crystal & symmetry & system & functional & result \\
\hline
Ca3 Ge6 Mg1 & Pm & - & optB88-vdW & electronic density of states near the Fermi level (within about 0.2 eV) 0.177 states/eV per atom \\
Ti3MnPd4 & P4/mmm & -1.6% biaxial strain in the (001) plane & GGA-PBEsol & electronic density of states near the Fermi level (within about 0.2 eV) 0.629 states/eV per atom; total energy per atom referenced to zero strain 3.444 meV/atom; average in-plane stress (tensile positive) -2.309 GPa \\
HfZrN2 & P-6m2 & - & GW (G0W0@PBE) & electronic density of states near the Fermi level (within about 0.2 eV) 0.259 states/eV per atom \\
TiAl3-type Pd₃In & I4/mmm & strained +3.6% in shear between [100] and [001] & vdW-DF & electronic density of states near the Fermi level (within about 0.2 eV) 0.385 states/eV per atom; average electron speed at the Fermi level 6.650 10⁵ m/s; total energy per atom referenced to zero strain 4.256 meV/atom; shearing stress (τ) 2.084 GPa \\
Bi4 Cd5 Sr1 & P-3m1 & +1% axial strain in the [11-20] direction & SOGGA & electronic density of states near the Fermi level (within about 0.2 eV) 0.274 states/eV per atom \\
HfTaNbWC4 & Cm & -1.5% uniaxial strain along [001], other dimensions held & HSE06 hybrid DFT & electronic density of states near the Fermi level (within about 0.2 eV) 0.239 states/eV per atom; total energy per atom referenced to zero strain 5.065 meV/atom; uniaxial stress σ (positive in tension) -9.932 GPa \\
Fe2Si & P-3m1 & -1.6% uniaxial strain along [0001] & HSE06 hybrid DFT & electronic density of states near the Fermi level (within about 0.2 eV) 0.307 states/eV per atom; degree of spin polarisation around E_F -13.30 %; maximum site-projected spin moment 2.951 Bohr magnetons \\
Al1 Au2 Zr1 & P6₃/mmc & -2.4% biaxial strain in (0001), no Poisson relaxation & GGA-PBEsol & electronic density of states near the Fermi level (within about 0.2 eV) 0.512 states/eV per atom; total energy per atom referenced to zero strain 24.87 meV/atom; average in-plane stress (tensile positive) -9.693 GPa \\